Q: What does GGA-PBEsol give for rhombohedral Co4HgSc3 in R-3m (at the lattice parameters of Sc3Co4Zn)?
A: The DOS near E_F (about ±0.2 eV) is 0.524 states/eV per atom.

Q: What does r²SCAN give for orthorhombic AsSTa in Immm?
A: The DOS near E_F (about ±0.2 eV) is 0.542 states/eV per atom.

Task: estimate the r2SCAN+rVV10 result for orthorhombic InSc5SnZr in Amm2.
Answer: DOS near E_F (about ±0.2 eV) 1.502 states/eV per atom

Q: What does r2SCAN+D3(BJ) give for monoclinic ClPTa in Cm?
A: The DOS near E_F (about ±0.2 eV) is 0.268 states/eV per atom.

Q: What does LDA give for monoclinic FeSe2Tl in C2/m (-3% uniaxial strain parallel to [010]) (remark: not the ground state; doubtful)?
A: The DOS near E_F (about ±0.2 eV) is 0.702 states/eV per atom.

Task: estimate the r²SCAN result for hexagonal Cu2GaZr in P63/mmc.
Answer: DOS near E_F (about ±0.2 eV) 0.420 states/eV per atom

Task: estimate the GGA-PBEsol result for orthorhombic AlCa2Ir2 in Immm (+1.5% uniaxial strain parallel to [001]).
Answer: DOS near E_F (about ±0.2 eV) 0.471 states/eV per atom, strain energy per atom 1.451 meV per atom and uniaxial normal stress (compression negative) 1.543 GPa

Task: estimate the HSE06 result for Co2Pd2Pt3 in Imm2.
Answer: DOS near E_F (about ±0.2 eV) 0.445 states/eV per atom, electron spin polarization in an energy window around E_F -44.94 % and maximum local spin moment 2.450 μ_B

Task: estimate the r²SCAN result for ZrAuCuIn in F-43m (on the lattice of ZrRhCuIn).
Answer: DOS near E_F (about ±0.2 eV) 0.336 states/eV per atom and mean Fermi speed 6.697 10⁵ m/s

Q: What does vdW-DF-cx give for Ba2Ga3Al4Ge in P-4m2 (+1.5% biaxial strain in the (001) plane)?
A: The DOS near E_F (about ±0.2 eV) is 0.247 states/eV per atom.

Q: What does r2SCAN+D3(BJ)-ATM give for monoclinic C2Nb2Ta in C2/c?
A: The DOS near E_F (about ±0.2 eV) is 0.363 states/eV per atom.

Q: What does LDA give for monoclinic RhSn in C2/m?
A: The DOS near E_F (about ±0.2 eV) is 0.277 states/eV per atom and the mean Fermi speed is 4.315 10⁵ m/s.

Q: What does GGA-PBEsol give for monoclinic Co4CuNi3 in P2/m (-1% uniaxial strain parallel to [010])?
A: The DOS near E_F (about ±0.2 eV) is 1.044 states/eV per atom, the electron spin polarization in an energy window around E_F is -69.78 %, the maximum local spin moment is 1.689 μ_B, the strain energy per atom is 1.072 meV per atom and the uniaxial normal stress (compression negative) is -3.429 GPa.

Q: What does r²SCAN give for tetragonal Ag3PdSc4 in P4/mmm?
A: The DOS near E_F (about ±0.2 eV) is 0.724 states/eV per atom, the arithmetic mean of the Voigt and Reuss shear moduli is 32.74 GPa, the Young's modulus E in the Hill approximation is 88.17 GPa, the elastic stiffness coefficient c11 is 130.0 GPa, the elastic stiffness coefficient c12 is 78.33 GPa and the elastic stiffness coefficient c13 is 81.54 GPa.

Q: What does GGA-PBEsol give for orthorhombic CoIrNi2Si4 in Pmm2?
A: The DOS near E_F (about ±0.2 eV) is 0.331 states/eV per atom, the electron spin polarization in an energy window around E_F is -15.27 % and the maximum local spin moment is 0.237 μ_B.

Q: What does GGA-PBEsol give for TaNbN in Cm?
A: The DOS near E_F (about ±0.2 eV) is 0.366 states/eV per atom.

Task: estimate the r²SCAN result for TaNbAu8 in P4/m.
Answer: DOS near E_F (about ±0.2 eV) 0.748 states/eV per atom

Task: estimate the LDA result for Ag3In2Sn3 in R-3m.
Answer: DOS near E_F (about ±0.2 eV) 0.323 states/eV per atom

Q: What does r²SCAN give for orthorhombic B2Mn2Sn in Cmmm?
A: The DOS near E_F (about ±0.2 eV) is 0.728 states/eV per atom, the electron spin polarization in an energy window around E_F is -43.18 % and the maximum local spin moment is 2.199 μ_B.

Task: estimate the r2SCAN+SOC result for trigonal MnNiSb2 in P-3m1 (remark: not the ground state).
Answer: DOS near E_F (about ±0.2 eV) 0.606 states/eV per atom, maximum local spin moment 3.912 μ_B and largest orbital moment magnitude on any atom 0.018 μ_B

Q: What does mBEEF give for hexagonal AlHfTa in P63/mmc (at the lattice parameters of TiTaAl)?
A: The DOS near E_F (about ±0.2 eV) is 0.359 states/eV per atom.

Task: estimate the GGA-PBEsol result for monoclinic Ag2AuPdSn6 in P2.
Answer: DOS near E_F (about ±0.2 eV) 0.403 states/eV per atom

Q: What does r²SCAN give for tetragonal Pd6SbY in P4/mmm (under uniaxial strain of +2.4% in the [001] direction, other dimensions fixed)?
A: The DOS near E_F (about ±0.2 eV) is 0.439 states/eV per atom, the strain energy per atom is 5.969 meV per atom and the uniaxial normal stress (compression negative) is 4.594 GPa.

Task: estimate the r2SCAN+SOC result for tetragonal Al5NiPtRu3 in P4mm ([001]–[100] shear strain: +1.5%).
Answer: DOS near E_F (about ±0.2 eV) 0.384 states/eV per atom

Q: What does r²SCAN give for orthorhombic La2LiMgRu2Si4 in C222 ((001) plane strained biaxially by -1.5%)?
A: The DOS near E_F (about ±0.2 eV) is 0.673 states/eV per atom, the strain energy per atom is 4.849 meV per atom and the mean in-plane stress σ_∥ (positive = tensile) is -2.862 GPa.

Q: What does HSEsol give for tetragonal SbZn2Zr in I-4m2?
A: The DOS near E_F (about ±0.2 eV) is 0.280 states/eV per atom and the mean Fermi speed is 6.377 10⁵ m/s.

Q: What does rMS-RPBEl give for orthorhombic Pd2Pt6Si in Immm (-1.5% uniaxial strain parallel to [010])?
A: The DOS near E_F (about ±0.2 eV) is 1.002 states/eV per atom.

Task: estimate the r2SCAN+D3(BJ) result for TiPtSe2Te2 in P3m1 (+3% uniaxial strain along [1-100], other dimensions held).
Answer: DOS near E_F (about ±0.2 eV) 0.335 states/eV per atom, strain energy per atom 7.398 meV per atom and uniaxial normal stress (compression negative) 3.255 GPa

Task: estimate the LDA result for WO2 in Fm-3m (remark: doubtful).
Answer: DOS near E_F (about ±0.2 eV) 1.444 states/eV per atom

Q: What does r²SCAN give for CaScIrPt in Amm2 (on the lattice of CaLaIrPt)?
A: The DOS near E_F (about ±0.2 eV) is 0.625 states/eV per atom and the mean Fermi speed is 1.945 10⁵ m/s.

Q: What does vdW-DF-cx give for monoclinic AlGaNi3Zn2 in C2/m ((010) plane strained biaxially by -2.4%)?
A: The DOS near E_F (about ±0.2 eV) is 0.472 states/eV per atom.

Task: estimate the r²SCAN result for tetragonal Hf6Ta in I4/mmm (remark: doubtful).
Answer: DOS near E_F (about ±0.2 eV) 1.402 states/eV per atom